First-principles data

According to r2SCAN+U+rVV10, Fe2ZrI8 (space group #12) has an abs(m_spin) on Fe (SOC) of 3.55 Bohr magnetons.